Computed values

monoclinic Al$_{2}$Ga$_{2}$SiO$_{8}$ in Cm, +1.5% biaxial strain in the (001) plane, other dimensions held by MACE-MPA-0+D3(BJ) (machine-learned potential) => E$_{strain}$ 5.952 meV atom⁻¹, mean in-plane normal stress in the tension-positive convention 6.091 GPa
monoclinic GeSi$_{5}$N$_{8}$ in Pm, +2% biaxial strain in the (001) plane, other dimensions held by DFT (r2SCAN) (remark: doubtful) => E$_{strain}$ 15.04 meV atom⁻¹